baghdadite (Ca3ZrSi2O9), cobalt at the zirconium position by r²SCAN with HSE06 band edges -> number of unpaired electrons in the +1 charge state 2, number of unpaired electrons in the -1 charge state 4, number of unpaired electrons in the -2 charge state 3, number of unpaired electrons in the -3 charge state 2
Bi3Al5O12 (space group Ia-3d), interstitial Bi by r²SCAN with HSE06 band edges -> 0–0 transition energy for hole capture starting from charge state +1 2.43 eV, Franck–Condon relaxation energy on hole trapping by the +1 charge state 1.81 eV